Simulation summary

| Crystal | Space group | System | Functional | Remark | E_f [eV atom⁻¹] |
|---|---|---|---|---|---|
| AlB4Ti | P6/mmm, No. 191 | 1 + 1 superlattice | HSE06 | doubtful: it includes the strain energy of another functional's geometry | -0.53 |
| CoMn2Pd | R-3m, No. 166 | - | HSE06 | doubtful | -0.25 |
| NbO4Ru | Cmmm, No. 65 | 1 + 1 superlattice | RPA@r²SCAN | - | -1.90 |
| Y6ZnCdN2 | P4/mmm | 1 + 1 superlattice | r²SCAN | - | -0.85 |